AsAu3Se3 (R3c, #161) by DFT-PBEsol → volume per atom 22.1 Å³/atom
Ir2LiSc4 (R-3m, #166) by DFT-PBEsol → volume per atom 18.6 Å³/atom
ordered Sc0.5Ga0.5N (R-3m, #166) by PET-MAD-S 1.6 (machine-learned potential) → volume per atom 10.3 Å³/atom
GeH6Zn (R-3, #148) by SevenNet-l3i5 (machine-learned potential) → volume per atom 10.3 Å³/atom
AlBi2O6Ru (R-3, #148) by DFT-r2SCAN → volume per atom 11.7 Å³/atom
FeTe4Ti2 (C2/m, #12) by PET-OMat-S (machine-learned potential) → volume per atom 23.5 Å³/atom
Cu2S3Zr (Cc, #9) by DFT-PBEsol → volume per atom 19.3 Å³/atom
AgF6Tc (R-3, #148) by DFT-r2SCAN (remark: doubtful: two programs disagree under PBEsol) → volume per atom 14.2 Å³/atom
AsAuCa (P-6m2, #187) by mBEEF → volume per atom 22.8 Å³/atom
AgBiSn2 (P21/m, #11) by PET-OMat-S (machine-learned potential) → volume per atom 26.6 Å³/atom
shandite-type Pb2Rh3S2 by DFT-PBEsol → volume per atom 18.5 Å³/atom
Ti2WSe6 (C2/m) by rev-vdW-DF2 → volume per atom 21.5 Å³/atom